Computed values

[r²SCAN ΔSCF] MgO (magnesium oxide) (space group Fm-3m), V(O)-V(Mg), charge 0, atom: Mg with 6 O at 1.98 to 2.12 Å, 4.2 Å from the defect (remark: such values missed their lab check, which had only other elements; the frozen core may make Mg's shifts 10 to 20% too large): ΔBE(Mg 2p) vs. defect-free bulk = -0.45 eV, initial-state Mg 2p binding-energy shift with respect to the pristine crystal = -0.44 eV, ΔEB(Mg 2p) due to final-state effects (vs. the pristine host) = -0.01 eV